DFT results

With r2SCAN meta-GGA, we obtain for an O atom (bonded to 1 Ga and 2 Zn; to 1 In, 1 Ga and 2 Zn without the defect; 2.38 Å from the defect) at an O vacancy holding two H (charge +2; as one H on metal and a hydroxyl; the missing O was bonded to 1 In, 1 Ga and 2 Zn; nearest metals In at 2.0 Å, Zn at 2.2 Å, Zn at 2.4 Å, Ga at 2.6 Å and Zn at 3.5 Å) in a-In–Ga–Zn–O with cation ratio In:Ga:Zn = 1:1:2 (remark: not checked against measurements; a learned potential made the glass; includes a lasting rearrangement of the glass; without the cell's charged background, about 0.2 eV higher per unit of positive charge; with the core hole its sign may differ) an initial-state oxygen 1s core-electron binding energy minus its mean value in the film without defects of 0.16 eV and a defect-induced initial-state shift in the O 1s binding energy of the same atom of -0.64 eV. Calculations on a gain peak (mostly the O-H stretch of hydrogen-bonded OH bonded to Si) in the infrared difference spectrum (after less before, reacting groups only, field normal to the surface, 20 cm-1 line width) of the step O-HfCl3* + H2O → O-HfCl2(OH)* + HCl (earlier: HfCl4 binds at O-H and loses Cl as HCl) on α-cristobalite SiO2(101) surface with 4.9 single silanol groups per nm² (computational cell 1.6 nm² in area) with r²SCAN+rVV10 (remark: such values missed their lab check in r2SCAN+rVV10; the product may have lower forms) yield a harmonic vibrational frequency of 3408 cm⁻¹. With PBEsol on rescaled r²SCAN geometries, we obtain for an unsupported (111) film with a thickness of 1.12 nm, made of cubic AlRu (No. 221) (13 atomic layers, Al-terminated on both sides, ordered H adlayer of 6.5 atoms/nm² on the top surface, T = 300 K, transport along [1-21]) (remark: not checked against measurements) a ballistic conductance per unit width of 11.4 G₀/nm, a Sharvin conductance per unit cross section G_Sh/A of 0.794 ×10¹⁵ S/m², an area-normalized ballistic conductance relative to bulk of 0.578, a σ/σ_bulk (same constant τ) of 0.307 and a ballistic conductance normalised by that of the bare film for the same transport direction of 1.07. Calculations on the vacancy–fluorine complex (V(O)–F(O)) in alpha-Al2O3 (No. 167) (charge 0, spin 1/2, about C1 symmetry, nucleus: O with 4 Al at 1.84 to 1.98 Å, 3.79 Å from the atom with the most spin) with HSE06 hybrid DFT yield an a_iso(¹⁷O) of -31.6 MHz, an anisotropic ¹⁷O hyperfine coupling constant b (A∥ = a + 2b) of -2.76 MHz, a ¹⁷O quadrupole coupling constant of 2.44 MHz, a η_EFG of 0.51, a spin density integrated over the atom's Voronoi cell of 0.021 electrons and a site-projected net spin of s character (PAW sphere) of 0.003 electrons. With rev-vdW-DF2, we obtain for CH3/Ti5Si3(0001), Si/Ti-terminated surface (slab area 1.44 × 10⁻¹⁴ cm² per cell) (remark: not checked against measurements; the surface itself rearranges; at best metastable in rev-vdW-DF2) an average chemisorption or physisorption energy per adsorbate at 11.1 per nm², negative if bound of -1.64 eV. Calculations on one Sc atom on free-standing monolayer 1H-NbS2 with one S vacancy in the upper face (where it lands from above) with rev-vdW-DF2 yield a net Bader charge of Sc of 1.57 e, a Hirshfeld spin moment of Sc of 0.00 μ_B, a total magnetic moment of 0 μ_B, a distance of closest approach between Sc and S atoms of 2.33 Å and a distance of closest approach between Sc and Nb atoms of 3.27 Å. Calculations on cleavage of oxygen from surface-bound HCHO, with CH2 and O both staying adsorbed, on Mo5Si3(110) terminated by silicon with rev-vdW-DF2 (remark: this method missed its lab check) yield a reaction barrier measured from the adsorbed reactant of 1.07 eV and an apparent activation energy relative to the gas-phase reactant of -0.85 eV. Calculations on the reaction PH* → H* + P* on Ni/Si-terminated NiSi(010) (axes b < a < c) with rev-vdW-DF2 yield a length of the breaking P-H bond in the transition state of 1.83 Å, an imaginary frequency of the transition state (magnitude, rigid slab) of 595 cm⁻¹, a net QTAIM charge on the adsorbate in the transition state of -0.83 e and a ZPE difference between transition state and initial state of -0.08 eV. With r²SCAN ΔSCF on r²SCAN+rVV10 geometries, we obtain for a C atom (in CF2; bonded to 2 F, and to 2 Si of the surface) of reacted CF2 (inserted into a surface Si-Si bond) on silicon (100) surface in the 2×1 reconstruction with one chlorine atom bonded to each dimer atom (coverage 0.85 × 10¹⁴ cm⁻²) (remark: not checked against measurements; other products may be lower) a C 1s XPS peak shift in binding energy, referenced to C with 2 bonded F neighbours in CF2 vapour of -5.30 eV, an initial-state part of BE(C 1s) − BE(1s of C bonded to 2 F in CF2 gas) of -0.88 eV and a final-state contribution to the C 1s core-level shift relative to C bonded to 2 F in gas-phase CF2 of -4.42 eV. With HSE06 on r²SCAN geometries, we obtain for an O atom (bonded to 2 In and 2 Zn; 2.70 Å from the defect) at interstitial H (charge +1; as a hydroxyl; nearest metals In at 2.6 Å, In at 2.6 Å, Ga at 2.8 Å, Zn at 3.1 Å and In at 3.1 Å) in low-density a-InGaZnO4 (ρ = 5.53 g/cm³) (remark: such values missed their lab check; a learned potential made the glass; includes a lasting rearrangement of the glass) a ¹⁷O C_Q of 2.57 MHz. Calculations on an isolated pair of neutral Sc and Cs atoms (lowest electronic state found, positive if the Cs end is positive) with scalar-relativistic r²SCAN yield a permanent dipole moment (PDM) at R = 0.25 Å of 1.30 D, a permanent dipole moment (PDM) at R = 0.3 Å of 2.26 D, a permanent dipole moment (PDM) at R = 0.35 Å of 0.22 D, a permanent dipole moment (PDM) at R = 0.4 Å of -2.09 D, a permanent dipole moment (PDM) at R = 0.45 Å of -1.85 D and a permanent dipole moment (PDM) at R = 0.5 Å of -1.04 D. Calculations on B(i) diffusion in orthorhombic TiSi2 (No. 70) (a shortest and c longest, fastest direction ∥ [010]) with r²SCAN + harmonic transition-state theory (remark: not checked against measurements) yield a log₁₀[D(100 °C)/(m² s⁻¹)] of -28.7, a log₁₀[D(400 °C)/(m² s⁻¹)] of -18.5, a log₁₀[D(800 °C)/(m² s⁻¹)] of -13.8, an activation energy for diffusion from the Arrhenius slope at 400 °C of 1.70 eV and a log₁₀ of the diffusivity prefactor in m²/s at 400 °C of -5.8. Calculations on the gas-phase dissociation InH(NMe2) → InH + NMe2 with CCSD(T)//ωB97X-D3(BJ) (remark: not checked against measurements) yield an energy required to break the bond at T = 0 K of 1.10 eV. Calculations on the reaction of [Zn(H2O)6]²⁺ with N2H4 in water to give [Zn(N2H4)(H2O)5]²⁺ and H2O (ligand, in any protonation state: hydrazine) with LC-ωPBE-D3(BJ)/SMD//B3LYP-D4 with no outer waters (remark: the same calculation in ωB97M-V/SMD missed its lab check; the method's mean absolute error on like measurements is 8.8 log units) yield a log K for binding at 25 °C of 4.3. Calculations on a freestanding (111)-oriented ZrO2 thin film 5 cation layers thick, cut from the ferroelectric orthorhombic Pca2_1 phase (polar axis along c, each face with 1 extra O in peroxide form per 46 Å² surface cell) with PBEsol on r²SCAN+rVV10 geometries (remark: not checked against measurements; it may have no barrier to the lower form; only metastable) yield a vacuum level (VL) offset of the +P face with respect to the −P face of -1.69 eV. In the lab, Rh (fcc, Fm-3m) shows a work function of 4.98 eV (298 K). With r²SCAN+rVV10 on rescaled PBEsol geometries, we obtain for a (354) slab of cubic Rh (No. 225) (vicinal to (111), no surface reconstruction) (remark: not checked against measurements; run without spin, though a magnetic state lies lower) an electron work function of 4.95 eV.